## Ti on the Si site at the coincidence interface between tetragonal WSi$_2$(110) and Ta-terminated TaN(0001) in the WC structure, Si replaced by a solute atom 1.0 Å from the interface, coverage one solute per 0.71 nm², 4 and 9 surface cells matched, relative rotation 0.2°, TaN strained 3.1% and 2.3%
DFT-r2SCAN results
remark: not checked against measurements; an idealized interface, with no sites tried inside the TaN
solute segregation energy, referenced to a substitutional site in bulk WSi$_2$ (negative values favour segregation): -1.19 eV

## Ti substitutional for W at the C11b WSi$_2$ (211) twin boundary, substitutional at the most compressed W site, one solute per 0.85 nm²
DFT-r2SCAN results
remark: not checked against measurements
solute segregation energy, referenced to a substitutional site in bulk WSi$_2$ (negative values favour segregation): -0.02 eV

## C substituting for Si at the coincidence interface of tetragonal WSi2(110) with N-terminated TiN(111), one solute atom per 0.71 nm², matched at 4:9 surface cells, rotated by 0.2°, TiN strained by 1.2% and 0.4%
DFT-r2SCAN results
remark: not checked against measurements; an idealized interface, with no sites tried inside the TiN
solute segregation energy to the energetically preferred site from a substitutional site in bulk WSi$_2$ (negative if bound): -2.77 eV

## P substituting for Si at the coincidence interface of tetragonal WSi$_2$(110) with Si-terminated 3C-SiC(111), on the most loosely packed Si site, 0.71 nm²/solute, 4:9 matched surface cells, rotated 0.2°, SiC strained by -1.7%/-2.5%
DFT-r2SCAN results
remark: not checked against measurements; an idealized interface, with no sites tried inside the SiC
solute segregation energy, referenced to a substitutional site in bulk WSi$_2$ (negative values favour segregation): -1.16 eV